Calculated properties

We ran LDA on TiZn2Ga (space group P4/mmm) and found that its density of states within about 0.2 eV of the Fermi level is 0.358 states/eV per atom and its mean Fermi velocity is 5.307 10⁵ m/s. When Cs2BaSrF6 (space group Fm-3m) is calculated with PBEsol, the mean electron mass is 0.47 electron masses. We ran PBEsol on Ge5SSe2Te2 (space group R-3m) and found that its lowest optical phonon at the zone centre (negative if imaginary) is -97.96 cm⁻¹. We ran r2SCAN on Mo2WRu3Ni6 (space group C2/m) and found that its shortest distance from Ru to its first shell of neighbours is 2.558 Å and its longest distance from Ru to its first shell of neighbours is 2.623 Å. When tetragonal Al3P2Sb (space group I-4m2) (+2% uniaxial strain along [001]) is calculated with PET-MAD-S 1.6+D3(BJ) (machine-learned potential), the mean lattice thermal conductivity at 300 K is 30.91 W/(m K), the lattice thermal conductivity across the c axis at 300 K is 35.51 W/(m K) and the mean lattice thermal conductivity at 300 K with a single isotope of each element is 31.31 W/(m K). We ran BEEF-vdW on HgZn2CdSSe3 (space group Cm) and found that its volume is 26.4 Å³ per atom. When monoclinic La4Ga4O4Se3S5 (space group Pm) is calculated with HSE12s+SOC, the energy of mixing from LaGaOS2 and LaGaOSe2 in the Pbcm structure is 8.917 meV/atom. When α-VIr (-1.2% uniaxial strain along [010]) is calculated with r2SCAN, the density of states within about 0.2 eV of the Fermi level is 0.502 states/eV per atom, the mean Fermi velocity is 3.137 10⁵ m/s, the energy relative to the unstrained cell is 2.047 meV/atom and the uniaxial stress, positive in tension is -3.786 GPa. When orthorhombic Zr3MoN4 (space group Pmm2) is calculated with r2SCAN, the density is 7.708 g/cm³, the mean distance to the nearest neighbour is 2.237 Å, the lattice constant a is 3.087 Å, the lattice constant b is 5.566 Å, the lattice constant c is 5.337 Å and the mean distance from the Mo site to its 6 nearest neighbours is 2.215 Å. When Hf2Zr3In (space group P4/mmm) is calculated with MS-B86bl, the density of states within about 0.2 eV of the Fermi level is 1.214 states/eV per atom. When NaGaSe2 (space group I-42d) is calculated with SCAN, the calculated smallest direct gap is 2.323 eV. We ran PET-OMat-S (machine-learned potential) on trigonal Mg6TeS5 (space group P31m) and found that its bulk modulus is 50 GPa. We ran r2SCAN on tetragonal Li2MgGeTe4 (space group I-4) (+1% biaxial strain in the (001) plane) and found that its lowest optical phonon at the zone centre (negative if imaginary) is 45.51 cm⁻¹, its mean electronic relative permittivity is 6.052 and its long-wavelength refractive index (mean over directions) is 2.460. When tetragonal YScV2O8 (space group I-4) (+1.5% biaxial strain in the (001) plane, other dimensions held) is calculated with PBEsol, the lowest optical phonon at the zone centre (negative if imaginary) is 147.7 cm⁻¹, the mean electronic relative permittivity is 5.555, the long-wavelength refractive index (mean over directions) is 2.357 and the birefringence (extraordinary less ordinary index) is -0.137. When trigonal Ga4Sb3As (space group P3m1) is calculated with PET-OMAD-S (machine-learned potential), the volume is 27.0 Å³ per atom. We ran HSE12s on CdHg4SeTe4 (space group R3m) (+4.5% biaxial strain in the (11-20) plane) and found that its calculated band gap is 0.00 eV.